First-principles data

Crystal, Space group, Case, Theory, DOS within ~0.2 eV of EF [states/eV per atom]
HfGa, P-6m2, "(11-20) surface, 9.4 Å film", RPBE, 0.829
TaNbCN, Cm, "(010) surface, 7.5 Å film", GGA-PBE, 0.688